Computed values

## monoclinic HfO$_2$ in P2$_1$/c, copper dopant on a hafnium site, net spin 1 μB at charge -2 and 0 μB at charge -3
hybrid DFT (HSE06) results
remark: the host also self-traps holes; such energies were too low in their lab check
E$_{em}$ for hole capture at q = -3 (vertical, if radiative): 3.26 eV
vertical excitation energy from the VBM to the defect level, initial charge state -2: 5.47 eV